First-principles data

| Formula | Space group | System | Functional | Remark | Surface energy [J m⁻²] |
|---|---|---|---|---|---|
| magnesium polonide (MgPo) | R3̄m | (011̄8) facet | r²SCAN+rVV10 | - | 0.4 |
| lithium magnesium niobium oxide (Li₂MgNb₄O₈) | P2/m | (001) facet | DFT (r2SCAN) | may be polar | 2.0 |
| Sr4Sb2Se | Cc | (021) surface | r²SCAN+rVV10 | - | 0.7 |
| Cs2TlSb7 | P-1 | (-111) surface | r²SCAN+rVV10 | perhaps lowered by a distortion | 0.1 |
| magnesium zinc tin antimonide (Mg₅ZnSn₆Sb₁₂) | I4̄ | (116) facet | DFT (r2SCAN) | - | 0.5 |
| cobalt nickel silicide (CoNi₂Si₆) | C2/c | (331̄) facet, no spin | DFT-PBEsol | - | 1.6 |
| intermetallic Rh₃AlBi₂ | P6̄2m | (0001) facet | DFT (r2SCAN) | - | 0.7 |
| indium tin oxide (In₅SnO₈) | F4̄3m | (311) facet | r²SCAN+rVV10 | - | 0.7 |